First-principles data

Compound	Case	Method	Remark	Result
bond-breaking step that turns adsorbed AlH₂Cl into adsorbed AlH₂ plus chlorine adatom on Al/Ir-terminated IrAl(110)	-	rev-vdW-DF2	-	stretched Al-Cl bond length in the TS geometry (bond breaking) 2.75 angstrom; transition-state imaginary-mode wavenumber with immobile slab atoms, sign dropped 94 1/cm; net Bader charge of the adsorbate at the transition state 0.39 e; ΔE_ZPE‡ for the forward reaction -0.01 eV
fluorinated β-Ga₂O₃ (010) surface with an F coverage of 11.6 nm⁻²	ligand transfer F* + AlCl(CH3)2 → CH3* + AlFCl(CH3), which hands CH3 to a top Ga atom (originally bonded to 3 F and 2 O), 1.37 nm² cell	r²SCAN+rVV10	the surface is metastable, as it has a lower form	d_C-Ga (new bond, product) 1.92 angstrom
gas-phase electron-impact dissociative ionization B(SiH₃)₂ + e⁻ → SiH₃⁺ + B(SiH₃) + 2e⁻	-	B2GP-PLYP-D3(BJ)//ωB97X-D3(BJ)	not checked against measurements; a structure keeps a stray imaginary mode	E_th (thermochemical, 0 K) 11.39 eV
Rh(NH₂)⁻ formation by electron attachment to gas-phase RhCl(NH₂) with loss of a neutral chlorine atom	-	PBE0-D3(BJ)//ωB97X-D3(BJ)	not checked against measurements; a ground state's spin is unsure	E_th (thermochemical, 0 K) 2.70 eV